Computed values

DFT-PBEsol gives Ni3Pd8Pt in P1, No. 1 (+1.6% uniaxial strain along [100], other dimensions held) a total magnetic moment per atom of 0.45 μB/atom.